When a neutral Se-on-Te antisite defect (Se_{Te}) (site 2 of 5) in monoclinic BiSb₃SeTe₅ (Cm, No. 8) (supercell size: 30 atoms) is calculated with r2SCAN0, the calculated widest DOS gap near the Fermi level EF is 0.981 eV and the calculated energy separation between the highest filled and lowest empty states is 0.981 eV.